formula & case & functional & quadrupole coupling eQVzz/h of ⁶⁹Ga [MHz] & net spin on the atom (in its Voronoi cell) [electrons] \\
\hline
α-gallium mononitride & Ge_Ga–Li_Ga pair, charge 0, spin 1/2, about Cs symmetry, nucleus: Ga with 4 N at 1.93 to 1.96 Å, 1.94 Å from the atom with the most spin, mean of 2 alike & r2SCAN on HSE06 geometries & 14.7 & -0.007 \\